Computed values

When gas-phase H₂FSi–OH is calculated with CCSD(T) at the basis limit, the Si–O BDE is 5.777 eV and the reaction energy ΔE with a single F atom is -1.173 eV.